Computed values

H at the Σ19 (331)[1-10] symmetric tilt grain boundary in fcc Cu, interstitial, 0.9 solute atoms per nm² by PBEsol + Landauer transport (remark: the same calculation in r2SCAN missed its lab check on pure metals' clean boundaries; may not be converged) -> solute contribution to the specific grain boundary resistance 0.012 fΩ m², areal resistance 0.264 fΩ m², mean electron reflectivity 23.4 %, Landauer G/A 0.8868 ×10¹⁵ S/m²
Cl substituting for Al at the Σ5 (310)[001] symmetric tilt grain boundary in θ-CuAl2, 1.1 solute atoms per nm² by PBEsol + Landauer transport (remark: the same calculation in r2SCAN missed its lab check on pure metals' clean boundaries; may include another fault beside the boundary; may not be converged) -> solute contribution to the specific grain boundary resistance 0.191 fΩ m², areal resistance 0.639 fΩ m², mean electron reflectivity 37.9 %, Landauer G/A 0.5938 ×10¹⁵ S/m²
Ru impurity in the coherent twin boundary (Σ3 [1-10](111) symmetric tilt) of FCC Rh, substituting for Rh, 5.33 solute atoms per nm² by LAK + Landauer transport (remark: the same calculation in r2SCAN missed its lab check on pure metals' clean boundaries; the solute hardly binds there; the solute's site lies off the boundary plane; may not be converged) -> solute contribution to the specific grain boundary resistance 0.0561 fΩ m², areal resistance 0.123 fΩ m², mean electron reflectivity 21.6 %, Landauer G/A 1.752 ×10¹⁵ S/m²
Cu impurity in a Σ5(001) twist boundary of FCC Ir, substituting for Ir, 1.35 solute atoms per nm² by PBEsol + SOC + Landauer transport (remark: the same calculation in r2SCAN missed its lab check on pure metals' clean boundaries; may not be converged) -> solute contribution to the specific grain boundary resistance 0.054 fΩ m², areal resistance 0.666 fΩ m², mean electron reflectivity 56.1 %, Landauer G/A 0.8433 ×10¹⁵ S/m²
manganese at the symmetric [-111] tilt boundary Σ7 (321) of bcc molybdenum, substituting for Mo, 2.69 solute atoms per nm² by LDA + Landauer transport (remark: the same calculation in r2SCAN missed its lab check on pure metals' clean boundaries; the solute changed the boundary's structure; the functionals differ widely on the added resistance; what a magnetic solute adds depends strongly on the functional; the functionals differ on the solute's moment; may not be converged; its magnetic state is unsure) -> solute contribution to the specific grain boundary resistance 0.013 fΩ m², areal resistance 0.741 fΩ m², mean electron reflectivity 48.1 %, Landauer G/A 0.6485 ×10¹⁵ S/m²
Ti impurity in a Σ5(001) twist boundary of FCC Al, substituting for Al, 1.25 solute atoms per nm² by LAK + Landauer transport (remark: the same calculation in r2SCAN missed its lab check on pure metals' clean boundaries; the solute changed the boundary's structure; may not be converged) -> solute contribution to the specific grain boundary resistance 0.129 fΩ m², areal resistance 0.431 fΩ m², mean electron reflectivity 38.3 %, Landauer G/A 0.8875 ×10¹⁵ S/m²
phosphorus substituting for Si at the Σ9 (221)[1-10] symmetric tilt grain boundary in fluorite CoSi2, 0.79 solute atoms per nm² by PBEsol + Landauer transport (remark: the same calculation in r2SCAN missed its lab check on pure metals' clean boundaries; may not be converged) -> solute contribution to the specific grain boundary resistance -0.090 fΩ m², areal resistance 1.80 fΩ m², mean electron reflectivity 59.7 %, Landauer G/A 0.3307 ×10¹⁵ S/m²
Ni at the (21-31) twin GB in Ru (hcp), substituting for Ru, 1.07 solute atoms per nm² by PBEsol + Landauer transport (remark: the same calculation in r2SCAN missed its lab check on pure metals' clean boundaries; may not be converged) -> solute contribution to the specific grain boundary resistance 0.022 fΩ m², areal resistance 0.789 fΩ m², mean electron reflectivity 54.4 %, Landauer G/A 0.6893 ×10¹⁵ S/m²
N at the Σ13 (510)[001] symmetric tilt grain boundary in bcc W, interstitial, 1.3 solute atoms per nm² by r2SCAN + Landauer transport (remark: this method missed its lab check on pure metals' clean boundaries; may not be converged) -> solute contribution to the specific grain boundary resistance 0.162 fΩ m², areal resistance 0.951 fΩ m², mean electron reflectivity 45.6 %, Landauer G/A 0.4792 ×10¹⁵ S/m²
substitutional Zn (on Ti) at the (113) twin interface in Strukturbericht C54 TiSi2, 1.4 solute atoms per nm², with a the shortest axis and c the longest by LAK + Landauer transport (remark: the same calculation in r2SCAN missed its lab check on pure metals' clean boundaries; may not be converged) -> solute contribution to the specific grain boundary resistance 0.21 fΩ m², areal resistance 1.87 fΩ m², mean electron reflectivity 53.0 %, Landauer G/A 0.2839 ×10¹⁵ S/m²
Σ7(321)[-111] symmetric tilt GB of CsCl-type NiAl with Cu replacing Ni, 1.09 solute atoms per nm² by r2SCAN + Landauer transport (remark: this method missed its lab check on pure metals' clean boundaries; may not be converged) -> solute contribution to the specific grain boundary resistance 0.017 fΩ m², areal resistance 0.756 fΩ m², mean electron reflectivity 44.1 %, Landauer G/A 0.5833 ×10¹⁵ S/m²
Ru_Mo at the (112)[1-10] STGB in C11b MoSi2, 2.44 solute atoms per nm² by r2SCAN + Landauer transport (remark: this method missed its lab check on pure metals' clean boundaries; may not be converged; sensitive to the cell, as the crystal has few channels) -> solute contribution to the specific grain boundary resistance 19.4 fΩ m², areal resistance 34.3 fΩ m², mean electron reflectivity 81.7 %, Landauer G/A 0.02383 ×10¹⁵ S/m²
substitutional W on the Sc sublattice at the Σ3 (112)[1-10] symmetric tilt boundary in L12 Al3Sc, 0.61 solute atoms per nm² by LAK + Landauer transport (remark: the same calculation in r2SCAN missed its lab check on pure metals' clean boundaries; may not be converged) -> solute contribution to the specific grain boundary resistance 0.12 fΩ m², areal resistance 1.90 fΩ m², mean electron reflectivity 51.5 %, Landauer G/A 0.2719 ×10¹⁵ S/m²